First-principles data

Formula	Symmetry	System	Method	Result
CuLa3N3	P4/mmm, #123	neutral H interstitial, 28-site supercell	hybrid DFT (HSE06)	density of states N(E) averaged over approximately E_F ± 0.4 eV 0.161 states/eV per atom
Ga3Ir2NiTi3 (10-10) surface	P-62m, #189	18.4 Å thick	vdW-DF-cx	workfunction 4.05 eV